formula  system  method  signed vertical distance of Sb above the clean slab's top atoms [Å]  deviation of the antimony atom from the regular lattice position [Å]  nearest-neighbor Sb–Si distance [Å]  nearest-neighbor Sb–Ti distance [Å]  QTAIM charge of Sb [e]  maximal displacement magnitude among host atoms [Å]
substitutional Sb at the Ti site 5.1 Å below the Si/Ti-terminated TiSi(210) surface  setting with a > c > b  rev-vdW-DF2  -5.20  0.31  2.53  2.99  0.04  0.27